DFT results

| crystal | space group | theory | remark | highest-frequency Γ mode without LO–TO splitting [1/cm] |
|---|---|---|---|---|
| iridium sulfide Ir3S8 | R-3 | PET-OMAD-S (machine-learned potential) | without LO-TO splitting | 424 |
| rubidium potassium sodium phosphide RbKNaP | P6_3mc | HSE06 | without LO-TO splitting | 181 |
| cadmium mercury zinc sulfide CdHg2Zn3S6 | Pmm2 | r2SCAN | without LO-TO splitting | 314 |
| zirconium iridium phosphide ZrIr5P | P4/mmm | HSE06 | without LO-TO splitting | 358 |